Simulation summary

Compound & System & Theory & Remark & Trap energy E$_T$ − E$_V$ for the +2/+1 transition, with E$_V$ of 4H-SiC [eV] & +2/+1 transition level below the CBM of 4H-SiC [eV] & Thermodynamic charge-state transition energy (+2/+1) measured from the valence band top of amorphous SiO$_2$ [eV] & CTL (+2/+1) depth below the a-SiO$_2$ CBM [eV] \\
\hline
C on Si's site near the interface of SiO2 on 4H-SiC(1-100) & 1.1 Å into the 4H-SiC from interface 1, at a site bonded to 3 C + 1 O & HSE06 & one site in one model; a metastable level; includes a wider rearrangement of the stack; its rebonding leaves an atom further out short of a bond; this method missed its lab check & 0.19 & 2.95 & 2.34 & 5.13 \\